Computed values

Crystal	Symmetry	Case	Theory	Remark	Result
BiFeO3	R-3	-	r2SCAN+U+rVV10	-	shear elastic modulus 33 GPa; Young's modulus of elasticity 82 GPa
SrGeO3	Pm-3m	-	r2SCAN+rVV10	-	magnetization M 0.0 μB per atom
Sr3SbO	Pm-3m	-	r2SCAN	-	magnetization M 0.0 μB per atom
Bi10Ge4O23	P1	(100) surface	r2SCAN	-	surface energy per unit area 0.6 J m⁻²
CsSc2PaS4	P63/mmc	-	r2SCAN	-	formation energy per atom -1.9 eV per atom
cubic perovskite KPaO3	-	-	r2SCAN	-	calculated lowest direct bandgap 3.68 eV
SrCaS2	P4/mmm	-	r2SCAN+rVV10	-	shear elastic modulus 39 GPa; Young's modulus of elasticity 96 GPa
KBa3BiTe2	Cc	-	r2SCAN	-	compression modulus 25 GPa
Ga2GeTe	I-42d	-	HSE06+D3	-	magnetization M 0.0 μB per atom
Sc2HfO5	P-1	-	r2SCAN	without LO-TO splitting	highest phonon wavenumber at q = 0 (without LO–TO splitting) 737 cm-1
Ta2Te2O11	Pnma	-	r2SCAN	-	compression modulus 119 GPa
Ba3Pd8Hg	R3m	-	r2SCAN	-	formation energy per atom -0.6 eV per atom